First-principles data

* hydrogen adatom on a clean cobalt (0001) surface, adsorbate surface density 1.19 × 10¹⁸ m⁻²: rev-vdW-DF2 shortest H(adsorbate)-Co(surface) bond length 1.75 angstrom